Formula & Symmetry & Case & Functional & Remark & Result \\
\hline
Ba₄LaMg₅ & No. 123 & (1 1 0) face, thickness t = 5.9 Å & DFT-PBEsol & doubtful & electronic density of states near the Fermi level (within about 0.2 eV) 1.246 states/eV per atom \\
AuIn₆Pd₅ & No. 10 & - & r²SCAN-L & - & electronic density of states near the Fermi level (within about 0.4 eV) 0.330 states/eV per atom \\